Computed values

At the DFT (PBEsol) level, In-site Cd (Cd_In) (site 1 of 2) in In2CuAgTe4 [I-4] (1 out of 8) (remark: doubtful: it includes the strain energy of another functional's geometry) shows a ΔE_sub of 0.31 eV. At the DFT (PBEsol) level, Zr-site Ti (Ti_Zr) in FeV3Zr2 [R-3m] (1 out of 8) shows a ΔE_sub of 0.01 eV. According to rev-vdW-DF2, Se-site Cl (Cl_Se) in 2H-tungsten diselenide (1 out of 16) has a ΔE_sub of 0.80 eV. According to r2SCAN meta-GGA, Zn substituting for Cd in rock-salt CdS [Fm-3m] (1 in 16) has a ΔE_sub of 0.26 eV. At the DFT (PBEsol) level, Ti-site Mn (Mn_Ti) in D019 GaTi3 (1 out of 18) shows a ΔE_sub of 0.62 eV. At the r2SCAN meta-GGA level, B substituting for C in rock-salt TiC [Fm-3m] (1 in 16) shows a ΔE_sub of 1.38 eV. According to PET-OMat-S (machine-learned potential), Al-site Cd (Cd_Al) in AlGa2ScN4 [P-42m] (1 out of 4) has a ΔE_sub of 4.46 eV. At the DFT (PBE) level, C-site Cl (Cl_C) (site 5 of 5) in ZrHfAl4C5 [Cm] (1 out of 15) shows a ΔE_sub of -0.52 eV.